Within B2GP-PLYP-D3(BJ)//ωB97X-D3(BJ), the gas-phase ion-pair dissociation e⁻ + O2CH → CO2⁺ + H⁻ + e⁻ (parent molecule: the neutral radical of the formato ligand) (remark: not checked against measurements) is found to have a thermochemical threshold energy at 0 K of 12.62 eV.
Zn_Pd in the outermost atomic layer of Pd(100) was studied in r²SCAN+rVV10 on rescaled rev-vdW-DF2 geometries (remark: the same calculation in rev-vdW-DF2 missed its lab check on pure metals), where its substitution energy (Zn taken from solid Zn, Pd returned to solid Pd) equals -1.42 eV and its segregation energy (from the like site 3.9 Å deep, negative if this site is favored) equals 0.16 eV.
Within r²SCAN, a Zn atom (bonded to 4 O at 1.86 to 2.13 Å) in a-InGaZnO (In:Ga:Zn = 4:2:3) (pristine, quenched model 6) (remark: such values missed their lab check; a learned potential made the glass) is found to have a quadrupole coupling C_Q of ⁶⁷Zn of 30.4 MHz and a field-gradient asymmetry η of 0.47.
Within r²SCAN on r²SCAN+rVV10 geometries, one Xe atom in densified amorphous SiO2 (remark: not checked against measurements; the glass is a bond-switching model) is found to have a solution energy at the lowest site (from the free gas, negative if bound, median over 5 cells) of 1.14 eV.
Within rev-vdW-DF2//r²SCAN+rVV10, methoxo(methyl)bis(methylcyclopentadienyl)hafnium adsorbed on a full inhibitor layer of butylphosphonic acid (bound by BuPO3H2 → PC4H10O3* + ½ H2; 5.7 per nm²) on bare ruthenium(0001) (simulation cell cross-section 1.57 nm²) (remark: not checked against measurements; the reference layer relaxed to a lower form) is found to have a molecular adsorption energy (negative if bound) of -0.59 eV.
Within PBEsol, rutile TiO2 (25% of the full epitaxial strain for a MoO2 substrate applied to a (111) film, C2/c symmetry, ideal rutile axes ordered a ≤ b) (remark: the same calculation in PBEsol on the r2SCAN+rVV10 structure missed its lab check) is found to have an optical permittivity along a of 7.05, an optical permittivity along b of 7.05 and an optical permittivity along c of 8.68.
Within PBE0-D3(BJ)//ωB97X-D3(BJ), gaseous Br2 (name: bromine) (remark: not checked against measurements) is found to have a vertical electron affinity of 1.44 eV, an adiabatic electron affinity of 2.67 eV and an anion vertical detachment energy of 3.80 eV.
the adsorbed TaBr3 species on the N-terminated (10-11) facet of ε-phase TaN was studied in optB88-vdW//rev-vdW-DF2 (remark: the same calculation in rev-vdW-DF2 missed its lab check), where its adsorption energy (negative if bound) equals -6.01 eV and its formation energy (against Ta(s), HBr(g) and H2(g)) equals -6.15 eV.
wurtzite-phase ZnO ((0001) film, -3% biaxial strain, single-domain) was studied in LDA (remark: not checked against measurements; may be wrong, to judge by measurements), where its piezoelectric constant d33,f of a clamped film (along its normal) equals 3.31 pm/V.
Within optB88-vdW//rev-vdW-DF2, the reaction SiCl2F2* → SiCl2F* + F* on Ru/Si-terminated CsCl-type RuSi(110) (remark: the same calculation in rev-vdW-DF2 missed its lab check; DFT didn't follow the whole path) is found to have an activation barrier from the adsorbed reactant of 0.86 eV and an energy of the transition state relative to the gas-phase reactant of 0.43 eV.
Within RPBE//r²SCAN+rVV10, the etch step (*Si)3SiF + HF(g) + HF(g) → (*Si)2SiF2 + *SiH + HF(g) (HF breaking the Si-Si back bond, with a second HF as the proton's relay) on Si(111) terminated with one H per outermost Si atom (1.15 nm^2 surface supercell) (remark: r2SCAN+rVV10 missed its lab check on barriers) is found to have an activation barrier (from the adsorbed state) of 2.09 eV, a transition-state energy (relative to the separated reactants) of 1.84 eV and a reverse barrier (from the adsorbed products) of 1.94 eV.
Within rev-vdW-DF2, a single chlorine solute atom on a substitutional site 2.5 Å below the (110) surface of copper (remark: this method missed its lab check on pure metals) is found to have a substitution energy (Cl taken from gaseous HCl minus ½ H2, Cu returned to solid Cu) of 2.06 eV and a segregation energy (from the like site 3.7 Å deep, negative if this site is favored) of -0.09 eV.
a free-standing (010) film of 6 cation layers cut from monoclinic (P21/c) ZrO2 (with 1 × (O replaced by 2 Cl) on each face per 27 Å² cell) was studied in HSE06 on r²SCAN+rVV10 geometries (remark: not checked against measurements; the k-mesh can miss a band edge), where its electron affinity (from the bulk band edge, mean of both faces) equals 4.09 eV.
Within ωB97M-V//ωB97X-D3(BJ), gaseous Mo(HCOO)(OH)I2 is found to have a ground-state spin multiplicity of 3.
Within CCSD(T)//ωB97X-D3(BJ), Br⁻ production by DEA to gas-phase CFCl2Br with CFCl2 as the neutral fragment (remark: not checked against measurements) is found to have a thermochemical threshold energy at 0 K of -0.75 eV.
Within r²SCAN on HSE06 geometries, a vacancy of Si in HfSiO4 (I41/amd) (charge 0, spin 1, about C1 symmetry) (remark: a lower, rearranged state exists; the state is in doubt) is found to have a net spin on all the Hf atoms of 0.02 electrons, a net spin on all the O atoms of 1.98 electrons and a net spin on all the Si atoms of 0.00 electrons.